{"formula": "tetragonal Nb2AuSn", "sg": "I4/mmm, #139", "xc": "PBEsol with spin–orbit coupling", "phonon cutoff energy [meV]": 29}
{"formula": "monoclinic SrRh2(SeO3)4", "sg": "P2/m, #10", "case": "holes", "xc": "r2SCAN with spin–orbit coupling", "thermopower at 900 K for a doping level of 1e+18 cm⁻³ [μV K⁻¹]": 772, "thermopower at 900 K for a doping level of 1e+19 cm⁻³ [μV K⁻¹]": 574, "thermopower at 900 K for a doping level of 1e+20 cm⁻³ [μV K⁻¹]": 376, "thermopower at 900 K for a doping level of 1e+21 cm⁻³ [μV K⁻¹]": 175}